{"compound": "silicon (110) surface, fully hydrogen-terminated with one H per top Si atom, after adsorbing 4.8 HCl per nm²", "system": "removal of one surface atom as SiCl4(g), surface unit cell of 1.25 nm²", "method": "rev-vdW-DF2//r2SCAN+rVV10", "remark": "not checked against measurements; a rebuilt layer, which a real surface needn't reach; an upper bound", "E_removal (easiest site found, any ligands from the surface) [eV]": 2.12}
{"compound": "initially bare Al(110), after adsorbing 8.9 O per nm²", "system": "removal of one surface atom as AlO(g), 0.90 nm² cell", "method": "rev-vdW-DF2//r2SCAN+rVV10", "remark": "not checked against measurements; a rebuilt layer, which a real surface needn't reach; an upper bound", "E_removal (easiest site found, any ligands from the surface) [eV]": 5.55}